r2SCAN run on PtIn8O8 [Fm-3m] finished: K/μ = 2.73, longitudinal sound velocity = 5.07 km/s, transverse sound velocity = 2.52 km/s, average elastic wave velocity v_m = 2.82 km/s, T_Debye = 335 K, κ_L,min = 0.89 W m-1 K-1
r2SCAN+rVV10 run on Ba2Ta2S7 [No. 12] finished: distance to the convex hull = 178 meV atom⁻¹, crystal binding energy relative to isolated atoms = 5.38 eV atom⁻¹, ρ_calc = 4.05 g/cm^3, formation enthalpy with spin-orbit coupling = -1.497 eV atom⁻¹
r2SCAN run on Cu3Ag2Zn4 [No. 12] finished: stiffness matrix element C44 = 60.8 GPa, stiffness matrix element C55 = 29.2 GPa, stiffness matrix element C66 = 62.8 GPa, stiffness matrix element C15 = 27.1 GPa, stiffness matrix element C25 = -2.5 GPa, stiffness matrix element C35 = -21.1 GPa
r2SCAN run on CrCmS3 [No. 62] finished: centre of gravity of the occupied S 3p states with respect to the top of the valence band = -3.28 eV
r2SCAN+rVV10 run on LiY2Te3 [No. 71] finished: plasma frequency ω_p = 3.36 eV, v_F,rms = 6.02 ×10⁵ m/s, interconnect figure of merit ρλ = 27.1 ×10⁻¹⁶ Ω m², minimum plasma frequency = 2.79 eV, maximum plasma energy ħω_p = 3.64 eV, ρλ product along the best axis = 22.4 ×10⁻¹⁶ Ω m²
r2SCAN shifted to the HSE06 gap run on calcium thiosilicate [No. 40] finished: long-wavelength limit of the optical refractive index n_∞ = 2.17, ε_∞ = 4.72, index of refraction n for 589 nm light = 2.25, birefringence Δn at long wavelengths = 0.039, birefringence at a wavelength of 589 nm = 0.043, Abbe number V_d = 22
r2SCAN run on VMoB4 [No. 71] finished: unscreened free-carrier plasma energy ħω_p = 5.74 eV, minimum unscreened plasma energy over polarizations = 5.37 eV, localised surface plasmon Q factor (−ε_1/ε_2) for 633 nm light = 1.0, solar absorptance α_s (opaque) = 28 %, T_vis of a 10 nm film = 26 %, hyperbolic bandwidth = 0.00 eV
r2SCAN run on Ca2ZnHfS5 [No. 36] finished: SOC-corrected cohesive energy = 4.78 eV atom⁻¹